Simulation summary

HSE06 hybrid DFT run on rock-salt HfN in Fm-3m, +1.2% uniaxial strain along [111] finished: density of states within about 0.2 eV of the Fermi level = 0.263 states/eV per atom, mean Fermi velocity = 12.29 10⁵ m/s, energy relative to the unstrained cell = 1.287 meV/atom, uniaxial stress, positive in tension = 3.389 GPa
WC run on TiTa2N in #129, keeping the TiV2N lattice finished: density of states within about 0.2 eV of the Fermi level = 0.497 states/eV per atom